First-principles data

When C4H6O2N2 (space group P2_1/c) is calculated with r2SCAN+rVV10, the absolute value of eQV_zz/h at the nitrogen nucleus is 3.42 MHz and the position of the highest-frequency peak in the nitrogen NQR spectrum is 2.97 MHz. When C7H5MgNO5 (space group P2_1/c) is calculated with r2SCAN+rVV10, the absolute value of eQV_zz/h at the magnesium nucleus is 2.05 MHz and the position of the highest-frequency peak in the magnesium NQR spectrum is 0.575 MHz. When CsScF4 (space group Cmcm) is calculated with DFT-r2SCAN, the absolute value of eQV_zz/h at the scandium nucleus is 24.5 MHz and the position of the highest-frequency peak in the scandium NQR spectrum is 5.25 MHz. We ran DFT-r2SCAN on Sr2Pd3Ga (space group P63/mmc) and found that its absolute value of eQV_zz/h at the palladium nucleus is 158 MHz, its position of the highest-frequency peak in the palladium NQR spectrum is 46.7 MHz, its gallium electric field gradient (Vzz) is -3.72 ×10²¹ V/m², its asymmetry parameter of the electric field gradient at Ga is 0.00, its absolute value of eQV_zz/h at the gallium nucleus is 15.4 MHz and its position of the highest-frequency peak in the gallium NQR spectrum is 7.69 MHz.